DFT results

At the r2SCAN molecular dynamics level, the O primary knock-on atom (PKA) in MgO (Fm-3m, cubic) (coordination 6 Mg, 184-atom box, 0 K, recoil angle ≈3° to [100] and 3° to a PKA-to-neighbor bond vector, impact parameter b = 0.1 Å for Mg 2.1 Å ahead) (remark: this method missed its lab check in oxides) shows an E_d (any lasting lattice damage) of 102.0 eV and a displacement threshold energy E_d for creating a Frenkel pair of any atom of 102.0 eV.
At the r2SCAN molecular dynamics level, the N primary knock-on atom (PKA) in Si3N4 (β-Si3N4, 182-atom supercell, T = 0 K, site not on a 3-fold axis, coordinated by 3 Si, initial velocity ≈3° from [0001] and 34° from the vector to a bonded atom, N lying 2.9 Å along and 0.1 Å off the recoil line) (remark: not checked against measurements; an atom ends near the limit at which its site counts as vacant) shows a displacement threshold energy E_d for creating a Frenkel pair of any atom of 28.4 eV.
According to r2SCAN molecular dynamics, the N primary knock-on atom (PKA) in AlN (P6_3mc, hexagonal) (wurtzite lattice, 4 Al nearest neighbours, simulation cell of 192 atoms at 0 K, initial velocity at roughly 3° to [10-10] and 59° to the direction towards a bonded neighbour, along a line passing 0.5 Å from the Al atom 3.6 Å in front) (remark: not checked against measurements) has an E_d (any lasting lattice damage) of 15.0 eV and a displacement threshold energy E_d for creating a Frenkel pair of any atom of 15.0 eV.
At the r2SCAN molecular dynamics level, the Ge primary knock-on atom (PKA) in ordered Si0.5Ge0.5 (F-43m, cubic) (PKA coordinated by 4 Si, 144-atom supercell, 0 K, recoil direction [-0.2 -1 -0.57], 29° from the direction to a bonded neighbor, impact parameter 1.2 Å with the Si atom 2.1 Å ahead) (remark: not checked against measurements) shows an E_d (any lasting lattice damage) of 21.6 eV and a displacement threshold energy E_d for creating a Frenkel pair of any atom of 21.6 eV.
According to r2SCAN molecular dynamics, the Si primary knock-on atom (PKA) in Si (Fd-3m, cubic) (coordination 4 Si, 144-atom box, 0 K, recoil angle ≈3° to [-1-1-1] and 69° to a PKA-to-neighbor bond vector, impact parameter b = 2.0 Å for Si 4.0 Å ahead) (remark: not checked against measurements; may be too low, as the damage wasn't relaxed) has an E_d (any lasting lattice damage) of 10.4 eV and a displacement threshold energy E_d for creating a Frenkel pair of any atom of 10.4 eV.
According to r2SCAN molecular dynamics, the Si primary knock-on atom (PKA) in SiC (P6_3mc, hexagonal) (4H structure, one of the nonequivalent lattice sites, 4-fold coordinated by C, 192-atom simulation cell, T = 0 K, initial velocity ~3° from directly toward a bonded atom, at 3° to a nearest-neighbor direction and 109° to the c-axis, aimed 0.1 Å wide of the C atom 1.9 Å ahead) (remark: not checked against measurements) has an E_d (any lasting lattice damage) of 21.6 eV and a displacement threshold energy E_d for creating a Frenkel pair of any atom of 23.7 eV.